First-principles data

## SnSSe in P-6m2
DFT-LDA results
remark: doubtful
mean density of states in a window of roughly ±0.4 eV centred on E_F: 0.384 states/eV per atom